DFT results

Q: What does PET-OMat-S (machine-learned potential) give for Ti4NiGe3 (I4/mcm)?
A: The elastic constant C44 is 48.04 GPa, the Poisson's ratio (Hill average) is 0.279, the longitudinal speed of sound in a polycrystal is 6.055 km/s, the transverse speed of sound in a polycrystal is 3.352 km/s and the elastic Debye temperature is 449.1 K.

Task: estimate the MACE-MPA-0 (machine-learned potential) result for Nb₃VGa₂C₂ (No. 156).
Answer: elastic constant C44 107.1 GPa, Poisson's ratio (Hill average) 0.283, longitudinal speed of sound in a polycrystal 6.188 km/s, transverse speed of sound in a polycrystal 3.401 km/s and elastic Debye temperature 468.0 K

Q: What does MACE-MPA-0 (machine-learned potential) give for LaPt₄CuGa₂ (No. 166)?
A: The elastic constant C44 is 34.13 GPa and the Poisson's ratio (Hill average) is 0.385.

Task: estimate the PET-MAD-S 1.6 (machine-learned potential) result for ZnGa2Po4 (I-42m).
Answer: elastic constant C44 23.23 GPa, Poisson's ratio (Hill average) 0.270, longitudinal speed of sound in a polycrystal 2.740 km/s, transverse speed of sound in a polycrystal 1.539 km/s and elastic Debye temperature 159.1 K

Q: What does MACE-MPA-0 (machine-learned potential) give for MgScIr₄Ga₂ (No. 123)?
A: The elastic constant C44 is 106.4 GPa and the Poisson's ratio (Hill average) is 0.322.

Task: estimate the PET-MAD-S 1.6 (machine-learned potential) result for Sc₃Ru₂Al (No. 123).
Answer: elastic constant C44 53.31 GPa, Poisson's ratio (Hill average) 0.264, longitudinal speed of sound in a polycrystal 5.680 km/s, transverse speed of sound in a polycrystal 3.214 km/s and elastic Debye temperature 410.9 K

Q: What does PET-OMat-S (machine-learned potential) give for Sr4NiS6 (R-3c)?
A: The elastic constant C44 is 21.33 GPa, the highest zone-centre vibration of the computed cell is 278.7 cm⁻¹, the Poisson's ratio (Hill average) is 0.276, the longitudinal speed of sound in a polycrystal is 4.447 km/s, the transverse speed of sound in a polycrystal is 2.472 km/s and the elastic Debye temperature is 284.4 K.

Task: estimate the SevenNet-0 (machine-learned potential) result for Co₂NiCu (No. 156).
Answer: elastic constant C44 37.26 GPa, Poisson's ratio (Hill average) 0.332, longitudinal speed of sound in a polycrystal 5.034 km/s, transverse speed of sound in a polycrystal 2.523 km/s and elastic Debye temperature 376.2 K

Task: estimate the MACE-MPA-0 (machine-learned potential) result for Co₄Pt₅Ni (No. 123).
Answer: elastic constant C44 127.7 GPa, Poisson's ratio (Hill average) 0.306, longitudinal speed of sound in a polycrystal 4.854 km/s, transverse speed of sound in a polycrystal 2.564 km/s and elastic Debye temperature 358.3 K

Task: estimate the MACE-MPA-0 (machine-learned potential) result for barium zincate (No. 152).
Answer: elastic constant C44 35.77 GPa, Poisson's ratio (Hill average) 0.325, longitudinal speed of sound in a polycrystal 4.663 km/s, transverse speed of sound in a polycrystal 2.376 km/s and elastic Debye temperature 304.4 K

Q: What does EAM (force field) give for Co₁₂NiPd₃ (No. 187)?
A: The elastic constant C44 is 52.86 GPa, the highest zone-centre vibration of the computed cell is 303.8 cm⁻¹, the energy of mixing from Co3Ni and Co3Pd in the P-6m2 structure is 3.770 meV/atom, the Poisson's ratio (Hill average) is 0.355, the longitudinal speed of sound in a polycrystal is 5.184 km/s and the transverse speed of sound in a polycrystal is 2.456 km/s.

Task: estimate the MACE-MPA-0 (machine-learned potential) result for CrPt3 (P63/mmc).
Answer: elastic constant C44 48.72 GPa, highest zone-centre vibration of the computed cell 191.2 cm⁻¹, Poisson's ratio (Hill average) 0.342, longitudinal speed of sound in a polycrystal 4.329 km/s, transverse speed of sound in a polycrystal 2.121 km/s and elastic Debye temperature 288.0 K